{"compound": "WNbSe4", "space_group": "P-3m1", "system": "-0.8% (0001) biaxial strain", "method": "rev-vdW-DF2", "density of states N(E) averaged over approximately EF ± 0.4 eV [states/eV per atom]": 0.416, "E_strain [meV/atom]": 1.872, "average in-plane stress (tensile positive) [GPa]": -1.676}
{"compound": "NbTiZrN3", "space_group": "Imm2", "method": "DFT-PBE", "E_f [eV/atom]": -1.5}
{"compound": "AlB3Sb4", "space_group": "C2/m", "method": "PBE+D3(BJ)", "E_f [eV/atom]": 0.4}
{"compound": "ZrGe2O", "space_group": "Cmmm", "method": "DFT-PBEsol", "crystallographic density Dx [g/cm^3]": 6.403, "average nearest-neighbor distance [Å]": 2.290, "cell parameter a [Å]": 5.383, "b [Å]": 6.560, "lattice parameter c [Å]": 7.417, "mean Ge-site bond distance (CN = 7) [Å]": 2.699}
{"compound": "PbSi2Ge3", "space_group": "I-4m2", "method": "DFT-PBEsol", "E_f [eV/atom]": 0.2}
{"compound": "ordered SnS0.5Se0.5", "space_group": "Pmm2", "system": "uniaxially strained by +0.75% along [001]", "method": "SevenNet-0 (machine-learned potential)", "mean atomic volume [A^3/atom]": 27}
{"compound": "CaHf4O8", "space_group": "R-3m", "method": "CHGNet 0.3.0 (machine-learned potential)", "remark": "doubtful: it relaxed to a cell whose proportions differ from the given one's by over 8%", "elastic modulus C44 [GPa]": 14.40, "VRH Poisson's ratio": 0.319, "polycrystalline longitudinal sound velocity [km/s]": 3.210, "polycrystalline shear wave velocity [km/s]": 1.657, "Debye temperature from elastic constants [K]": 226.2}
{"compound": "Ni5Pt", "space_group": "C2/m", "method": "DFT-PBEsol", "net magnetization [μB per atom]": 0.6}
{"compound": "MoNbSe4", "system": "2D form", "method": "PW91", "density of states N(E) averaged over approximately EF ± 0.2 eV [states/eV per atom]": 0.665}
{"compound": "ordered In0.25Ga0.5Sc0.25N", "space_group": "P3m1", "method": "DFT-PBEsol", "remark": "without LO-TO splitting", "top zone-centre optical mode [cm^-1]": 678}
{"compound": "Mn3Ru4", "space_group": "R3", "system": "pressure: 10 GPa", "method": "CHGNet 0.3.0 (machine-learned potential)", "mean atomic volume [A^3/atom]": 12}
{"compound": "TiSi2GeO8", "space_group": "P-1", "method": "DFT (LDA)", "remark": "doubtful: it includes the strain energy of another functional's geometry", "E_f [eV/atom]": -2.8}
{"compound": "ordered Ge1.5Si1.5N4", "space_group": "P-6", "system": "+2.4% (0001) biaxial strain", "method": "DFT-PBEsol", "remark": "without LO-TO splitting", "top zone-centre optical mode [cm^-1]": 931}
{"compound": "orthorhombic lanthanum dititanate", "space_group": "Cmc2_1", "method": "DFT-PBE", "direction-averaged hole mass mh (harmonic mean) [m₀]": 4.166}
{"compound": "copper germanium telluride", "space_group": "Imm2", "system": "+2% biaxial strain in (100), no Poisson relaxation", "method": "DFT-PBE", "density of states N(E) averaged over approximately EF ± 0.2 eV [states/eV per atom]": 0.198}
{"compound": "ZrSiO", "space_group": "P4/nmm", "method": "DFT-PBEsol", "elastic modulus C33 [GPa]": 427.8, "elastic modulus C44 [GPa]": 101.8, "VRH Poisson's ratio": 0.237, "polycrystalline longitudinal sound velocity [km/s]": 7.743, "polycrystalline shear wave velocity [km/s]": 4.547, "Debye temperature from elastic constants [K]": 637.9}
{"compound": "Co7Fe3Mn2", "space_group": "Fmmm", "method": "MEAM (force field)", "lowest zone-center optical phonon frequency (negative if imaginary) [cm^-1]": 89.21}
{"compound": "AlCeGe", "space_group": "I4_1md", "method": "DFT-PBEsol", "density of states N(E) averaged over approximately EF ± 0.2 eV [states/eV per atom]": 2.162, "spin polarization near the Fermi level [%]": 76.93, "largest local spin magnetic moment μ_spin [Bohr magnetons]": 0.695}
{"compound": "Li3AgAuCl5", "space_group": "Imm2", "method": "PBE+D3(BJ)", "calculated minimum direct band gap [eV]": 1.810}
{"compound": "ordered GaTe0.25Se0.375S0.375", "space_group": "P3m1", "method": "PET-MAD-S 1.6+D3(BJ) (machine-learned potential)", "mean atomic volume [A^3/atom]": 25}
{"compound": "cubic indium arsenide", "space_group": "F-43m", "system": "uniaxially strained by +2% along [111]", "method": "DFT-PBE", "E_strain [meV/atom]": 2.953, "axial stress under uniaxial loading (tensile positive) [GPa]": 1.600}
{"compound": "GaBNAs", "space_group": "P-6m2", "system": "uniaxially strained by +2% along [11-20]", "method": "PBE+D3(BJ)", "E_strain [meV/atom]": 6.385, "axial stress under uniaxial loading (tensile positive) [GPa]": 6.425}
{"compound": "BiCo2Ti", "space_group": "Fm-3m", "method": "DFT-r2SCAN", "net magnetization [μB per atom]": 0.7}
{"compound": "ordered In0.5Al0.5N", "space_group": "P3m1", "system": "pressure: 5 GPa", "method": "DFT-PBEsol", "mean atomic volume [A^3/atom]": 13}
{"compound": "WSSe", "system": "2D form", "method": "WC", "remark": "doubtful", "E_vac − E_CBM [eV]": 4.0}
{"compound": "WMoN2Br2", "space_group": "P-6m2", "system": "at 5 GPa", "method": "DFT (LDA)", "mean atomic volume [A^3/atom]": 13}
{"compound": "rock-salt europium monoxide", "system": "uniaxially strained by +0.5% along [111]", "method": "LAK", "remark": "doubtful", "density of states N(E) averaged over approximately EF ± 0.2 eV [states/eV per atom]": 0.417, "spin polarization near the Fermi level [%]": 90.16}
{"compound": "cubic perovskite BaMoO3", "space_group": "Pm-3m", "method": "SevenNet-0 (machine-learned potential)", "mean atomic volume [A^3/atom]": 14}
{"compound": "PtRuZrSi2", "space_group": "I-4m2", "method": "DFT-PBE", "mean atomic volume [A^3/atom]": 16}
{"compound": "Al4W", "space_group": "Cm", "method": "DFT-r2SCAN", "mean atomic volume [A^3/atom]": 16}
{"compound": "ordered Si0.5Ge2.5N4", "space_group": "R-3m", "method": "HSE06@PBE", "calculated minimum direct band gap [eV]": 3.374}
{"compound": "GeFe2O4", "space_group": "Fd-3m", "system": "-0.75% (111) biaxial strain", "method": "PET-OMat-S (machine-learned potential)", "E_strain [meV/atom]": 0.933, "average in-plane stress (tensile positive) [GPa]": -1.739}